At the r2SCAN+rVV10 level, AsTe₃ in R-3m shows a net magnetization of 0.00 μB/atom.

At the r2SCAN level, Cu₂ZnGeTe₃S in Cm shows a net magnetization of 0.00 μB/atom.

At the HSEsol level, Ca₃MgSe₄ in P4/mmm shows a net magnetization of 0.00 μB/atom.

According to r2SCAN, Mn₃Al₄ in Immm (remark: the magnetic order is undecided) has a net magnetization of 0.00 μB/atom.

At the r2SCAN level, LaMgCu2 in P63/mmc shows a net magnetization of 0.00 μB/atom.

At the r2SCAN level, TiV3B8 in P6/mmm shows a net magnetization of 0.00 μB/atom.

According to r2SCAN+rVV10, X2-yttrium orthosilicate has a net magnetization of 0.00 μB/atom.

At the r2SCAN+U level, Cu₃ScO₆ in Cmmm shows a net magnetization of 0.00 μB/atom.

According to HSE06, Bi2MgO6 in P42/mnm has a net magnetization of 0.00 μB/atom.

According to r2SCAN, Ba3OsO7 in P4/mbm has a net magnetization of 0.00 μB/atom.

According to r2SCAN, Li₄SrAl in Cmcm has a net magnetization of 0.00 μB/atom.

At the r2SCAN+rVV10 level, CdGe2O5 in P-1 shows a net magnetization of 0.00 μB/atom.

According to r2SCAN, TiGeSb in P4/nmm has a net magnetization of 0.00 μB/atom.

At the r2SCAN level, BaRh₅As₃ in Cmcm shows a net magnetization of 0.00 μB/atom.

According to r2SCAN, AlB2-type manganese diboride has a net magnetization of 0.00 μB/atom. As measured, it has a saturation moment per atom of 0.0833 μB (AlB2 type, bulk magnetic measurements).

According to r2SCAN, SnAs₄O₁₂ in Pbcn has a net magnetization of 0.00 μB/atom.